Simulation summary

[ωB97M-V//ωB97X-D3(BJ)] the gas-phase dissociation GeH2(tBu)⁻ → GeH(tBu)⁻ + H (remark: not checked against measurements): dissociation energy at 0 K = 3.04 eV
[ωB97M-V//ωB97X-D3(BJ)] the gas-phase dissociation C2H5Br⁺ → C2H5 + Br⁺, parent molecule: bromoethane (remark: not checked against measurements): dissociation energy at 0 K = 4.51 eV
[ωB97M-V//ωB97X-D3(BJ)] the gas-phase dissociation RhH(CO)2⁺ → Rh(CO)2 + H⁺ (remark: not checked against measurements): dissociation energy at 0 K = 8.51 eV
[ωB97M-V//ωB97X-D3(BJ)] gas-phase dissociation Mo(NtBu)2Cl2⁻ → Mo(NtBu)2Cl⁻ + Cl (remark: not checked against measurements; far from the other functionals): dissociation energy at 0 K = 4.17 eV
[ωB97M-V//ωB97X-D3(BJ)] gas-phase dissociation ZrCl(OEt)⁺ → ZrCl + OEt⁺ (rearranged) (remark: not checked against measurements; a ground state's spin is unsure): dissociation energy at 0 K = 5.12 eV
[ωB97M-V//ωB97X-D3(BJ)] the gas-phase dissociation Zr(NMe2)3⁻ → Zr(NMe2)2⁻ + NMe2 (remark: not checked against measurements; more diffuse functions might bind the anion more): dissociation energy at 0 K = 3.57 eV
[ωB97M-V//ωB97X-D3(BJ)] gas-phase dissociation BMe3(NH3)⁺ → BMe2(NH3) + CH3⁺ (remark: not checked against measurements): dissociation energy at 0 K = 5.51 eV
[ωB97M-V//ωB97X-D3(BJ)] the gas-phase dissociation FCO⁻ (much stretched) → CO + F⁻ (remark: not checked against measurements): dissociation energy at 0 K = 0.52 eV
[ωB97M-V//ωB97X-D3(BJ)] gas-phase dissociation Pt(OAc)⁻ (rearranged) → Pt⁻ + OAc (remark: not checked against measurements; unsure, as CCSD(T) disagrees): dissociation energy at 0 K = 3.26 eV
[ωB97M-V//ωB97X-D3(BJ)] the gas-phase dissociation AsEt⁻ → As + C2H5⁻ (remark: not checked against measurements): dissociation energy at 0 K = 3.30 eV
[ωB97M-V//ωB97X-D3(BJ)] the gas-phase dissociation ZnCp⁺ → Zn⁺ + Cp (remark: not checked against measurements): dissociation energy at 0 K = 2.61 eV
[ωB97M-V//ωB97X-D3(BJ)] gas-phase dissociation SiMe2Et⁺ → SiMeEt⁺ + CH3 (remark: not checked against measurements): dissociation energy at 0 K = 4.23 eV
[ωB97M-V//ωB97X-D3(BJ)] Mo(CO) + H⁺ dissociation channel of isolated MoH(CO)⁺ (remark: not checked against measurements): dissociation energy at 0 K = 9.40 eV
[ωB97M-V//ωB97X-D3(BJ)] I loss from IrI3⁺ to give IrI2⁺ in the gas phase (remark: not checked against measurements; includes a large, rough spin-orbit shift; a ground state's spin is unsure): dissociation energy at 0 K = 1.96 eV
[ωB97M-V//ωB97X-D3(BJ)] the gas-phase dissociation SiMe2(iPr)⁻ → SiMe(iPr) + CH3⁻ (remark: not checked against measurements): dissociation energy at 0 K = 3.61 eV
[ωB97M-V//ωB97X-D3(BJ)] gas-phase dissociation PEt2⁺ → PEt + C2H5⁺ (remark: not checked against measurements): dissociation energy at 0 K = 3.56 eV
[ωB97M-V//ωB97X-D3(BJ)] breakup of free B(OH)3⁺ into the OH⁺ fragment ion and its neutral partner B(OH)2 (remark: not checked against measurements): dissociation energy at 0 K = 7.73 eV
[ωB97M-V//ωB97X-D3(BJ)] gas-phase dissociation BMe2(StBu)⁻ → BMe2⁻ + StBu (remark: not checked against measurements; the ion is at best metastable): dissociation energy at 0 K = 3.86 eV
[ωB97M-V//ωB97X-D3(BJ)] gas-phase dissociation Ni(CO)3(NCMe)⁺ → Ni(CO)2(NCMe) + CO⁺, NCMe: acetonitrile (remark: not checked against measurements; far from the other functionals; the double hybrid and the other functionals disagree): dissociation energy at 0 K = 8.64 eV
[ωB97M-V//ωB97X-D3(BJ)] TiCl + Br⁺ dissociation channel of isolated TiClBr⁺ (remark: not checked against measurements): dissociation energy at 0 K = 7.88 eV
[ωB97M-V//ωB97X-D3(BJ)] gas-phase dissociation SiH2(NMe2)⁻ → SiH2 + NMe2⁻ (remark: not checked against measurements): dissociation energy at 0 K = 3.56 eV
[ωB97M-V//ωB97X-D3(BJ)] breakup of free SbH2(NCO)⁺ into the NCO⁺ fragment ion and its neutral partner SbH2 (remark: not checked against measurements): dissociation energy at 0 K = 5.38 eV
[ωB97M-V//ωB97X-D3(BJ)] the gas-phase dissociation SnBrI2⁺ → SnI2⁺ (rearranged) + Br (remark: not checked against measurements): dissociation energy at 0 K = 2.40 eV
[ωB97M-V//ωB97X-D3(BJ)] gas-phase dissociation Al2Me6⁺ → AlMe3⁺ + AlMe3 (remark: not checked against measurements): dissociation energy at 0 K = 1.31 eV